With r2SCAN, we obtain for AgZnAl₂ (C2/m) a spectral extent of optical hyperbolicity of 0.00 eV and an average interband ε₂ between 800 and 2500 nm of 52.
Calculations on La3Al2 (P4/mbm) with r2SCAN yield a spectral extent of optical hyperbolicity of 0.00 eV and an average interband ε₂ between 800 and 2500 nm of 46.
With r2SCAN, we obtain for ZrTiN (Pmmn) a spectral extent of optical hyperbolicity of 0.00 eV and an average interband ε₂ between 800 and 2500 nm of 25.
With r2SCAN, we obtain for Cu5Al (P-62m) a spectral extent of optical hyperbolicity of 0.00 eV and an average interband ε₂ between 800 and 2500 nm of 25.
With r2SCAN, we obtain for CaYAu₂In₄ (Amm2) a spectral extent of optical hyperbolicity of 0.00 eV and an average interband ε₂ between 800 and 2500 nm of 32.
Calculations on Mg₅Ga₄ (C2/m) with r2SCAN yield a spectral extent of optical hyperbolicity of 0.00 eV and an average interband ε₂ between 800 and 2500 nm of 41.
Calculations on Hf₄AuInN₂ (P6̄m2) with r2SCAN yield a spectral extent of optical hyperbolicity of 0.00 eV and an average interband ε₂ between 800 and 2500 nm of 31.
With r2SCAN, we obtain for SrTaO3 (P4/mbm) a spectral extent of optical hyperbolicity of 0.00 eV and an average interband ε₂ between 800 and 2500 nm of 0.20.
With r2SCAN, we obtain for YMnAl (Imma) a spectral extent of optical hyperbolicity of 0.00 eV and an average interband ε₂ between 800 and 2500 nm of 32.
Calculations on NbW₄Mo₅ (P4/mmm) with r2SCAN yield a spectral extent of optical hyperbolicity of 0.00 eV and an average interband ε₂ between 800 and 2500 nm of 35.
With r2SCAN, we obtain for Rh₅Cu (P4/mmm) a spectral extent of optical hyperbolicity of 0.00 eV and an average interband ε₂ between 800 and 2500 nm of 85.
With r2SCAN, we obtain for NdCuSi (P6₃/mmc) a spectral extent of optical hyperbolicity of 0.00 eV and an average interband ε₂ between 800 and 2500 nm of 31.